First-principles data

According to r2SCAN meta-GGA, monoclinic cobalt monosilicide in P21/c has a mean Bader charge (Co) of -0.57 e and a mean Bader charge (Si) of 0.57 e.
At the r2SCAN meta-GGA level, MgMnTiS4 in Imma shows a mean Bader charge (Mg) of 1.68 e, a mean Bader charge (Mn) of 1.33 e, a mean Bader charge (Ti) of 1.88 e and a mean Bader charge (S) of -1.22 e.
At the r2SCAN meta-GGA level, cubic In3S4 in Fd-3m shows a mean Bader charge (In) of 1.30 e and a mean Bader charge (S) of -0.98 e.
At the r2SCAN+U level, monoclinic MgMnP4O12 in C2/c shows a mean Bader charge (Mg) of 1.80 e, a mean Bader charge (Mn) of 1.63 e, a mean Bader charge (P) of 3.89 e and a mean Bader charge (O) of -1.58 e.